crystal & symmetry & functional & mass enhancement by the Gutzwiller approximation & root-mean-square local moment along one axis by the Gutzwiller approximation, on the most magnetic site [μB] \\
\hline
Zr2V2C3 & C2/m & r2SCAN+Gutzwiller & 1.05 & 1.67 \\